crystal & symmetry & system & functional & remark & result \\
\hline
ordered Mg0.5Zn0.5O & Pmc21 & cobalt atom occupying a magnesium lattice site (CoMg), an ordered alloy & DD-RSH-CAM & - & shortest Co–O separation, defect charge +3 1.78 Å; displacement of Co from the lattice site in charge state +3 0.02 Å; shortest Co–O separation, defect charge +1 1.86 Å; displacement of Co from the lattice site in charge state +1 0.02 Å; shortest Co–O separation, defect charge 0 1.99 Å; displacement of Co from the lattice site in charge state 0 0.00 Å \\
B-tantala & C2/c & cobalt atom occupying a tantalum lattice site (CoTa) & r²SCAN & this charge state isn't settled & shortest Co–O separation, defect charge +3 1.76 Å; displacement of Co from the lattice site in charge state +3 0.56 Å; shortest Co–O separation, defect charge -2 1.76 Å; displacement of Co from the lattice site in charge state -2 0.07 Å; shortest Co–O separation, defect charge -4 1.97 Å; displacement of Co from the lattice site in charge state -4 0.15 Å \\